{"formula": "monoclinic CdHg2MgSSe3", "sg": "Pm", "xc": "PBEsol", "volume [Å³/atom]": 27.0}
{"formula": "rhombohedral LaC3O6H3", "sg": "R3m", "case": "cell parameters taken from LuC3O6H3", "xc": "PBEsol", "remark": "without LO-TO splitting", "ω_max(Γ) [1/cm]": 2974}
{"formula": "trigonal ScYAlN3", "sg": "P-3m1", "xc": "DD-r²SCANH", "computed energy gap [eV]": 1.41}
{"formula": "monoclinic BaCaAu2AsP", "sg": "C2/m", "xc": "r²SCAN+SOC", "computed energy gap [eV]": 0.00}
{"formula": "orthorhombic Ti3NbC3N", "sg": "Amm2", "xc": "SevenNet-l3i5 (machine-learned potential)", "ΔH_f [eV per atom]": -1.03}
{"formula": "HRhS2", "sg": "Pmn21", "xc": "rVV10", "ΔH_f [eV per atom]": -0.42}
{"formula": "monoclinic TaB2F8", "sg": "C2/m", "xc": "r²SCAN+D3(BJ)", "density ρ [g/cm3]": 3.916, "average nearest-neighbour interatomic distance [Å]": 1.456, "unit-cell edge length a [Å]": 11.90, "b-axis length [Å]": 4.900, "c-axis length [Å]": 5.228, "angle between the a and c axes of the conventional cell [deg]": 99.40}
{"formula": "Co2WSi3", "sg": "P-4m2", "xc": "r2SCAN", "ΔH_f [eV per atom]": -0.31}
{"formula": "TaIrSi", "sg": "F-43m", "xc": "WC", "conduction-band effective mass [m_e]": 0.25}
{"formula": "rhombohedral SrI2", "sg": "R-3m", "xc": "optB88-vdW", "lowest optical phonon frequency at Γ (imaginary shown as negative) [1/cm]": 71.95}
{"formula": "Hf2CSe MAX phase", "xc": "PBEsol", "lowest optical phonon frequency at Γ (imaginary shown as negative) [1/cm]": 74.56, "ab-plane electron-phonon resistivity at room temperature [micro-ohm cm]": 11.21, "phonon-limited electrical resistivity ρ_c at room temperature [micro-ohm cm]": 18.27, "electron-phonon coupling strength λ": 0.121, "300 K electron mean free path [nm]": 26.47}
{"formula": "AlB2-type VB2", "case": "ε_[0001] = -1.5%, uniaxial", "xc": "r2SCAN", "remark": "without LO-TO splitting", "ω_max(Γ) [1/cm]": 929}
{"formula": "monoclinic In2Ga2AsP2Sb", "sg": "P2", "xc": "PET-OMat-S (machine-learned potential)", "volume [Å³/atom]": 26.6}
{"formula": "tetragonal InBSb2", "sg": "P-4m2", "xc": "LDA", "ΔH_f [eV per atom]": 0.38}
{"formula": "cubic MoSi", "sg": "Pm-3m", "xc": "LDA", "remark": "without LO-TO splitting", "ω_max(Γ) [1/cm]": 290}
{"formula": "Al2TeSe4", "sg": "I4/m", "case": "-3% uniaxial strain along [110]", "xc": "r2SCAN", "lowest optical phonon frequency at Γ (imaginary shown as negative) [1/cm]": 91.31, "average high-frequency dielectric constant": 7.824, "isotropically averaged refractive index n(λ → ∞)": 2.797}